First-principles data

O9Ta2Zn4 (P-3c1, #165), (10-10)-plane biaxial strain: +3%, cell clamped out of plane by LDA => shortest Ta–X distance (X in the first shell) 1.889 Å, longest Ta bond length in the first coordination shell 2.166 Å
C4Nb3Ta (C2/m, #12) by r²SCAN => shortest Ta–X distance (X in the first shell) 2.225 Å, longest Ta bond length in the first coordination shell 2.226 Å